First-principles data

At the r²SCAN on HSE06 geometries level, Cu on Zn's site in wurtzite ZnO [P63mc] (charge 0, spin 1/2, about Cs symmetry) (remark: its structure isn't quite that of the measured centre) shows a net spin on all the Cu atoms of 0.71 electrons, a net spin on all the O atoms of 0.27 electrons and a net spin on all the Zn atoms of 0.02 electrons.
According to ωB97X-D3(BJ), the transition state of the gas-phase silylation Zn(CH3)2 + Si2H6 → Zn(SiH3)(CH3) + SiH3CH3 (singlet path) has a Zn-C distance (breaking bond) of 2.10 Å, a Zn-C Mayer bond order (breaking bond) of 0.57, a Si-Si distance (breaking bond) of 2.73 Å, a Si-Si Mayer bond order (breaking bond) of 0.43, a Zn-Si distance (forming bond) of 2.45 Å and a Zn-Si Mayer bond order (forming bond) of 0.59.
At the r²SCAN level, TiAl [P4/mmm] (L10 structure, in tension along [001], other stresses relaxed) shows a distance between the Ti-Al neighbours that the load stretches most (at 12.5% tensile strain) of 2.985 Å, a distance between the Ti-Al neighbours that the load stretches most (at 15% tensile strain) of 3.018 Å and a distance between the Ti-Al neighbours that the load stretches most (at 17.5% tensile strain) of 3.054 Å.
According to rev-vdW-DF2//r²SCAN+rVV10, the reaction O-H* + (O)2GaMe* → (O)3Ga* + CH4 (later ligand exchange; following O-H* + GaMe3 → O-GaMe2* + CH4 and then O-H* + O-GaMe2* → (O)2GaMe* + CH4; the grafted Ga is bonded to two O of the surface) on amorphous SiO2 with 4.1 OH per nm² (1.45 nm² cell) (remark: not checked against measurements; may be largely strain; one patch of a glass that a learned potential made) has a reaction energy (to the separated products) of 1.37 eV, a reaction energy (to the adsorbed products, before desorption) of 1.19 eV and a desorption energy of the gaseous product of 0.18 eV.
According to a collision-limit estimate on PBE0-D3(BJ), the gas-phase reaction InMe3(OH2) → InMe3 + H2O (remark: not checked against measurements; at the collision or kT/h limit) has a log10 of an upper bound on the high-pressure rate constant in s⁻¹ (300 °C) of 13.1 and a log10 of an upper bound on the high-pressure rate constant in s⁻¹ (400 °C) of 13.1.
At the scalar-relativistic r²SCAN level, a two-atom system of uncharged B and I in free space (sign convention: + for a positive I end, state: lowest found) shows a dipole moment (0.2 Å apart) of -2.12 D, a dipole moment (0.25 Å apart) of -2.05 D, a dipole moment (0.3 Å apart) of -2.40 D, a dipole moment (0.35 Å apart) of -3.32 D, a dipole moment (0.4 Å apart) of 3.23 D and a dipole moment (0.45 Å apart) of 2.94 D.
At the rev-vdW-DF2//r²SCAN+rVV10 level, the reaction O(surface) + 2 HF(g) → 2 F(surface) + H2O(g) on initially bare (110)-oriented rutile TiO2 after replacement of 2.6 × 10¹⁴ O atoms/cm² with 2 F per atom removed (surface area of 1.15 nm² per cell) (remark: not checked against measurements; sensitive to the slab's thickness) shows a mean reaction energy (from zero up to this coverage) of -1.61 eV and a mean reaction energy (from 1.7 per nm² up to this coverage) of -1.35 eV.
According to r²SCAN+rVV10, a C atom (bonded to 3 H and F) of intact adsorbed CH3F on a-Al2O3 functionalized with OH at 7.2 groups/nm² (surface coverage 0.90 nm⁻²) (remark: one small patch, and a learned potential made the glass; the surface is metastable, as it has a lower form) has a bond length C-H of 1.09 Å, a bond length C-F of 1.44 Å and a height above the adsorbate-free surface's top heavy atom of 1.0 Å.
At the a mean-field microkinetic model on RPBE//rev-vdW-DF2 (worse than guessing on published processes) level, thermal ALD of Rh on Rh(211) using Rh(CH2CHCH2)3 and H2O (doses: 10 Pa for 2 s then 100 Pa for 10 s, with 5 s purges) (remark: this model missed its lab check; every site acts as a step edge in the model; the precursor already loosens a ligand as it lands; the model has no sink for the precursor's carbon, so any that stays limits growth; near this end, the cycles swing, perhaps falsely, and their mean is taken) shows a lowest temperature of the ALD window (scanned from 50 to 400 °C) of 250 °C.
According to r²SCAN, the fluorine interstitial in Cu [Fm-3m, No. 225] (energetically preferred site, F with 6 neighboring Cu) has a shortest F-Cu distance of 2.06 Å and a distance of F from the nearest ideal Cu site of 1.79 Å.
According to PBEsol on rescaled r²SCAN geometries, a free-standing 1.05 nm thick (110) film of RuAl [Pm-3m] (5 atomic layers, with 7.9 N atoms/nm² adsorbed in an ordered layer on the top face) (remark: functionals differ widely on its moments) has a density of states at the Fermi level (per atom of the conductor) of 0.890 states/(eV atom).
At the LAK on r²SCAN geometries level, an O atom (neighbours Zn at 1.96 Å (which has 4 O), Zn at 1.97 Å (3 O), In at 2.19 Å (6 O), In at 2.41 Å (6 O); 3.52 Å from the defect) at an O vacancy (charge +1; the missing O was bonded to 1 In and 2 Zn; nearest metals Zn at 1.8 Å, In at 2.1 Å, Zn at 2.5 Å, In at 3.5 Å and In at 3.5 Å) in non-crystalline In-Zn oxide of metal composition In:Zn = 2:1 (remark: a learned potential made the glass; this form is never the stable one in HSE06) shows a net s spin on the atom (in its PAW sphere) of 0.004 electrons and a net p spin on the atom (in its PAW sphere) of 0.052 electrons.
According to RPBE//rev-vdW-DF2, the surface reaction BHCl2_ads → BHCl_ads + Cl_ads on single-crystal W(110) has an activation barrier from the adsorbed reactant of 0.11 eV and an energy of the transition state relative to the gas-phase reactant of -1.39 eV.
According to ωB97M-V//ωB97X-D3(BJ), Br⁻ formation from gaseous SbBr2(NH2) by electron-induced ion-pair dissociation, leaving SbBr(NH2)⁺ (remark: not checked against measurements) has a thermochemical threshold energy at 0 K of 6.83 eV.
According to rev-vdW-DF2, one carbon atom incorporated on the tantalum sublattice of TaSi2 at 0.8 Å below the silicon-terminated (10-12) face (C displaced from the lattice site after relaxation) (remark: this method missed its lab check on pure metals; metastable, as a structure with a displaced host atom lies over 1 eV lower) has a substitution energy (C taken from gaseous CH4 minus 2 H2, Ta returned to solid Ta) of 5.01 eV.
At the ωB97M-V//r²SCAN+rVV10 level, the reaction Zr* + 4 F* + Zn(C2H5)2(g) → Zr vacancy + ZrF3(C2H5)(g) + ZnF(C2H5)(g) at a top Zr atom (originally bonded to already come out onto the surface, 6.4 Å from its site, and has 6 F) on fluorinated monoclinic ZrO2(-111), with 18.0 F per nm² (in a rebuilt form of the surface, 1.33 nm² cell) (remark: r2SCAN+rVV10 missed its lab check on which materials etch; the surface has many rebuilt forms, and lower ones may exist; the surface is metastable, as it has a lower form) shows an overall reaction energy per atom removed of 3.68 eV.
According to r²SCAN on r²SCAN+rVV10 geometries, the reaction Se-Se + HF → Se-F + H-Se of one molecule with one Se-Se bond in GeSe2 (amorphous) (at one 2.36 Å bond picked as typical, with the attacked Se bonded to 1 Se and 1 Ge, and the leaving Se to 1 Ge and 1 Se at an angle of 98° to the bond) (remark: not checked against measurements; a learned potential made the glass) has an energy of the molecule beside the bond before it reacts (relative to the free gas and the empty glass) of -0.26 eV.
At the RPBE ΔSCF on r²SCAN+rVV10 geometries level, a Br atom (bonded to H, and to Ti of the surface) of intact adsorbed HBr on bare (001) surface of C54-TiSi2 (surface coverage 0.64 nm⁻²) (remark: not checked against measurements; the thin slab distorts; the surface is metastable, as it has a lower form; at best metastable, as a reacted form is lower) shows a core-level Br 3d5/2 binding-energy shift (relative to Br bonded to H in gaseous HBr, after adding the adsorbate-free surface's work function) of -2.65 eV.
At the PBEsol on rescaled r²SCAN geometries level, a free-standing 0.21 nm thick (0001) film of Ru [P63/mmc] (1 atomic layer) (remark: not checked against measurements) shows an excess energy over the bulk crystal (0 K) of 2.800 eV/atom and an excess energy per nominal surface area (0 K) of 3.57 J/m².
At the B3LYP-D4/C-PCM level, the breaking of the Si-Si bond in SiH2-SiH2 by OH⁻ in water (amorphous silicon modeled as the ring SiH2(SiH2)5) (3 additional explicit water molecules, 1 M etchant, associative mechanism) (remark: this method missed its lab check) shows a Gibbs energy rise at 25 °C (between the two points that set ωB97M-V's barrier) of 77.2 kJ/mol.
At the PBE0-D3(BJ)//ωB97X-D3(BJ) level, the gas-phase dissociative electron attachment e⁻ + CF3C≡CH → CF2CCH⁻ + F (parent molecule: 3,3,3-trifluoropropyne) (remark: not checked against measurements) shows a thermochemical threshold energy at 0 K of 3.67 eV.
At the scalar-relativistic r²SCAN level, a two-atom system of uncharged Na and Ar in free space (lowest state identified, spin-unrestricted SCF) shows a net number of unpaired spins (3 Å apart) of 1 and a net number of unpaired spins (3.25 Å apart) of 1.
According to transition-state theory on optB88-vdW//r²SCAN+rVV10, the reaction EtOH → OEt* + H* (by O-H scission, opening one of the surface's Si-Si bonds; EtOH = ethanol) on 2×1-reconstructed Si(100) with both atoms of each dimer terminated by one H apiece (1.18 nm² supercell, gas pressure 10 Pa) (remark: r2SCAN+rVV10 missed its lab check on sticking probabilities) has a Arrhenius activation energy of the reaction from the adsorbed state (250 °C) of 1.06 eV, a log10 of the rate constant of the reaction from the adsorbed state in s⁻¹ (250 °C) of 1.4, a log10 of the reverse rate constant in s⁻¹ (250 °C) of -4.9 and a log10 of the reaction probability per collision (250 °C) of -11.3.
According to scalar-relativistic CCSD(T), a two-atom system of uncharged Nb and Sb in free space (CM-frame energies, classical scattering off the repulsive wall of the lowest electronic state found) (remark: not checked against measurements; less sure, as one determinant describes the pair poorly) has a momentum-transfer cross section (at 100 eV) of 5.48 Å², a momentum-transfer cross section (at 300 eV) of 3.41 Å², a momentum-transfer cross section (at 1000 eV) of 1.88 Å² and a momentum-transfer cross section (at 3000 eV) of 1.02 Å².